Calculated properties

Q: What does r2SCAN+rVV10 give for a C atom (bonded to 2 O and C) of intact adsorbed acetic acid on clean GaAs(110) slab (surface concentration Γ = 0.74 nm⁻²)?
A: The minimum C–O bond length is 1.24 angstrom, the longest C–O bond length is 1.31 angstrom, the C–C bond length is 1.48 angstrom and the vertical position with respect to the top non-H surface atom prior to adsorption is 2.0 angstrom.

Q: What does r2SCAN+rVV10 give for a C atom (in a molecule with no bond to the surface; bonded to 2 O and C) of intact adsorbed CF3COOH on amorphous SiO2 with 4.1 OH per nm² (coverage 0.69 per nm²) (remark: one small patch, and a learned potential made the glass; the surface is metastable, as it has a lower form)?
A: The minimum C–O bond length is 1.21 angstrom, the longest C–O bond length is 1.31 angstrom, the C–C bond length is 1.55 angstrom and the vertical position with respect to the top non-H surface atom prior to adsorption is -0.8 angstrom.